Calculated properties

Sc$_2$Mn$_2$Ga$_2$C (space group C2/m) by DFT (PBEsol) → θ$_D$ from elastic constants 473.3 K
Cu$_4$ZnHgSn$_2$Se$_4$Te$_4$ (space group Amm2) by MACE-MPA-0 (machine-learned potential) → average volume per atom 27.6 Å^3/atom
VMo$_2$TaS$_8$ (space group Pmm2), substitutional Bi impurity at the Mo site (Bi$_\text{Mo}$) (site 2 of 2), 1 in 4 by HSE06+D3(BJ) (remark: doubtful: the cells may be in different spin or electronic states, so their differences needn't come from the stated change) → near-Fermi-level density of states (DOS, window half-width ≈ 0.4 eV) 0.216 states/eV per atom
BaCu$_2$P$_2$ (space group Cmme), substitutional Te impurity at the P site (Te$_\text{P}$) (4-fold site), 1 in 12 by DFT (PBEsol) (remark: doubtful: it relaxed to a cell whose proportions differ from the given one's by over 8%) → substitution energy E$_{sub}$ 0.47 eV
PbCdSnS$_3$ (space group P3m1) by HISS+SOC → theoretical widest gap in the density of states around E$_F$ 0.859 eV, theoretical HOMO-LUMO energy gap ΔE$_{HL}$ 0.859 eV
Ti$_2$NbCo$_3$ (space group Imma) by MVS → near-Fermi-level density of states (DOS, window half-width ≈ 0.4 eV) 0.807 states/eV per atom
(11$\bar{2}$0)-oriented SrTiSn$_3$ surface (space group P6$_3$/mmc), 10.4 Å film by r2SCAN+SOC → near-Fermi-level density of states (DOS, window half-width ≈ 0.2 eV) 0.664 states/eV per atom
(111)-oriented Sc$_2$CrH$_6$ surface (space group Fm$\bar{3}$m), 11.2 Å film by DFT-LDA (remark: doubtful: it includes the strain energy of another functional's geometry) → E$_{surf}$ 1.23 J m⁻²
SrAu$_2$Al$_2$ (space group P4/nmm), neutral Al antisite on the Au site (Al$_\text{Au}$) (5-fold site), 40-atom cell, from the pure elements by HSE06 hybrid DFT (remark: doubtful: it includes the strain energy of another functional's geometry) → ΔE$_f$ 0.98 eV
(100)-oriented Mn$_4$RhCo$_3$ surface (space group I4/mmm), 10.1 Å film by HSE06 hybrid DFT → theoretical VBM–CBM gap 0.00 eV
RhPt$_4$ (space group R$\bar{3}$m) by PET-OMAD-S (machine-learned potential) → bulk modulus B$_0$ 269 GPa
IrAgCu$_2$Al$_4$ (space group P3m1), neutral Al antisite on the Ir site (Al$_\text{Ir}$), 32-atom cell by r2SCAN+SOC → near-Fermi-level density of states (DOS, window half-width ≈ 0.4 eV) 0.246 states/eV per atom